First-principles data

HSE06 run on Rb₂MgGeTe₄ in I-42m, #121, (100)-plane biaxial strain: -1.6% finished: theoretical band gap = 1.58 eV
HSE12s run on Ti₃Rh₂NiGaAl₂ in Amm2, #38 finished: theoretical band gap = 0.00 eV
HSE06 run on Cs₃NaMoWO₈ in P3m1, #156, (0001)-plane biaxial strain: +0.5% finished: theoretical band gap = 6.21 eV
rev-vdW-DF2 run on Mg₂Zn₅STe₆ in R3m, #160 finished: theoretical band gap = 0.67 eV
LAK run on MgTe in Fm-3m, +4.5% biaxial strain in the (111) plane, other dimensions held finished: theoretical band gap = 0.60 eV; vs expt.: unstrained MgTe (phase not stated): band gap 3.5 eV (approximate value)
PBEsol run on In₄BNP₄ in R3m, #160 finished: theoretical band gap = 0.00 eV
PBEsol+U+D3(BJ)-ATM run on ZnInGaTe₂Se₂ in C2, #5 finished: theoretical band gap = 0.70 eV
AM05 run on YV2Sn2 in I4/mmm finished: theoretical band gap = 0.00 eV
B1WC run on Rb₂ZrBr₆ in I4/m, #87 finished: theoretical band gap = 3.91 eV
MS2 run on TaNiAs in P-62m, #189 finished: theoretical band gap = 0.00 eV
HSE06 run on ScAl2N3 in I-4m2 finished: theoretical band gap = 3.63 eV
HSE06 run on Au₉InSb₂ in P-3m1, #164 finished: theoretical band gap = 0.00 eV